DFT results

KNdF4 in No. 62, (101) surface plane | r2SCAN | surface energy per unit area 0.59 J m⁻²
Lu2Fe3Ru in P63/mmc | r2SCAN | cell volume per atom 16.2 Å³ per atom
Ga3CrTe6 in No. 11 | r2SCAN+rVV10 (remark: the magnetic order is undecided) | magnetization M 0.31 μ_B/atom
PtRh2Se5 in P-1, no spin | r2SCAN+rVV10 | mass per unit volume 8.45 g/cm³ | cohesion energy 4.31 eV per atom | electronic density of states at the Fermi level N(EF) 0.293 per eV per atom